Computed values

α-cristobalite SiO2(101) with 4.9 single silanols per nm², reaction O-AlMeCl* + N2O → O-AlCl(OMe)* + N2 (oxidant's insertion; following O-H* + AlMe2Cl → O-AlMeCl* + CH4; the grafted Al is bonded to one O and one OH of the surface), 1.63 nm² cell by r²SCAN+rVV10 (remark: not checked against measurements) → forward barrier from the adsorbed state 1.73 eV, barrier height measured from the separated reactants 1.42 eV, reverse energy barrier from the product state before desorption 4.92 eV, overall ΔE‡ including the desorption step (greatest rise from any state to any that follows it) 1.73 eV